Within r2SCAN+rVV10//rev-vdW-DF2, CH2CCH adsorbed on Mo(110) (remark: the same calculation in rev-vdW-DF2 missed its lab check) is found to have a formation energy (against CH4(g) and H2(g)) of 1.86 eV.

the reaction Al(CH3)2Cl* → Al(CH3)Cl* + CH3* on Al/Co-terminated CoAl(110) precovered with 1.9 (EtCp) per nm² (supercell area of 1.6 nm²) was studied in optB88-vdW//rev-vdW-DF2 (remark: the same calculation in rev-vdW-DF2 missed its lab check on clean surfaces' barriers), where its energy of the transition state relative to the gas-phase reactant equals -1.22 eV.

Within r2SCAN ΔSCF on r2SCAN+rVV10 geometries, an S atom (bonded to H and C, and to In of the surface) of intact adsorbed EtSH on clean InP(110) (adsorbate coverage of 0.68 per nm²) (remark: its lab check passed, but had no case like this) is found to have a core-level S 2p3/2 binding energy (from the vacuum level of the adsorbate-free surface, calibrated to one measured line) of 168.67 eV.

Within r2SCAN+rVV10, the Cu_4 cluster on a 1T-PtSe2 monolayer (most stable isomer lying flat on the surface) is found to have a shortest Cu-Cu distance within the cluster of 2.28 Å, a shortest distance to a surface Se atom of 2.30 Å, a net Bader charge on the cluster of 0.48 e, a net Hirshfeld spin moment on the cluster of 0.0 μB and an adhesion energy against the free cluster frozen in this shape (positive if bound) of 3.48 eV.

the Mn(CO)4 + H⁻ channel of DEA to gaseous MnH(CO)4 was studied in r2SCAN-D4//ωB97X-D3(BJ) (remark: not checked against measurements; a ground state's spin is unsure), where its thermochemical threshold energy at 0 K equals 2.02 eV.

An O atom (bonded to 1 In and 2 Ga; 4.00 Å from the defect) at an O vacancy holding one H (charge +1; as H on metal; the missing O was bonded to 2 In and 1 Ga; nearest metals In at 2.0 Å, In at 2.1 Å, Ga at 3.0 Å, In at 3.3 Å and Zn at 3.3 Å) in a-In–Ga–Zn–O with cation ratio In:Ga:Zn = 1:2:1 was studied in r²SCAN (remark: not checked against measurements; a learned potential made the glass; without the cell's charged background, about 0.2 eV higher per unit of positive charge; with the core hole its sign may differ), where its initial-state O 1s binding-energy shift (relative to its element's mean in the defect-free film) equals 0.07 eV and its initial-state O 1s binding-energy shift (relative to the same atom without the defect) equals 0.09 eV.

Tricarbonyl(trimethylenemethane)ruthenium adsorbed on a full inhibitor layer of (dimethylamino)dimethyl(octyl)silane (bound by SiMe2(nOct)(NMe2) + H* → SiC10H23* + C2H7N; 0.7 per nm²) on methyl-terminated amorphous SiO2 with residual OH (2.8 Si-CH3 and 1.4 OH per nm²), a model of SiOCH (A = 1.45 nm², P = 10 Pa) was studied in transition-state theory on ωB97M-V//r2SCAN+rVV10 (remark: not checked against measurements; one patch of a glass that a learned potential made; the slab may have a lower form; with estimated vibrations), where its log10 of the equilibrium fractional coverage by the intact molecule, ignoring reactions (250 °C) equals -8.8.

Within PBEsol ΔSCF on r2SCAN+rVV10 geometries, a C atom (bonded to H, O and 2 C) of intact adsorbed AlMe2(OiPr) on amorphous HfO2 with 6.7 OH per nm² (coverage 0.84 per nm²) (remark: not checked against measurements; one small patch, and a learned potential made the glass) is found to have a core-level C 1s binding-energy shift (relative to C bonded to H, O and 2 C in gaseous AlMe2(OiPr)) of -1.19 eV.